Computed values

At the PET-OMat-S (machine-learned potential) level, Co2FeCu7 (Pm) shows a V/N of 11.6 Å^3/atom.